Crystal	Space group	Theory	Result
RhPtBi2	#6	r²SCAN	Rh–Bi nearest-neighbor distance 2.79 Å; Pt–Bi nearest-neighbor distance 2.83 Å
ordered InBr0.6Cl0.4	#12	r2SCAN+rVV10	In–Cl nearest-neighbor distance 3.15 Å; In–Br nearest-neighbor distance 3.33 Å
Mg5RhIn2	#139	r²SCAN	nearest-neighbour Mg–Mg distance 2.86 Å; Mg–Rh nearest-neighbor distance 2.86 Å; nearest-neighbour In–In distance 3.12 Å
Sr2BiAuO6	#12	r²SCAN	Au–O nearest-neighbor distance 1.99 Å; Bi–O nearest-neighbor distance 2.04 Å; Sr–O nearest-neighbor distance 2.45 Å